RPBE//rev-vdW-DF2 run on adsorbed CCHCH₂CO on Ru(0001) (remark: the same calculation in rev-vdW-DF2 missed its lab check) finished: formation energy (against CH4(g), H2O(g) and H2(g)) = 5.18 eV
HSE06 at r²SCAN's lattice run on sinoite (Si₂N₂O), B_Si-Hᵢ pair, q = 0, point group C1 finished: bond length H-O (at the defect) = 0.959 Å, distance H···N (to the nearest acceptor that the defect's H faces) = 2.47 Å, mean distance from B to 3 N neighbours (for the defect's B) = 1.483 Å